Within PBEsol, Mg₃Zn₂CdS₃Se₃ (P31m) (+1.2% [0001] uniaxial strain) is found to have a hole mass (harmonic mean over directions) of 0.338 m_e, an energy relative to the unstrained cell of 0.704 meV/atom and a uniaxial stress, positive in tension of 0.819 GPa.
Within rev-vdW-DF2, CrAlO₂Cl₂ (Pmm2) (+3% [010] uniaxial strain) (remark: doubtful) is found to have a hole mass (harmonic mean over directions) of 1.172 m_e.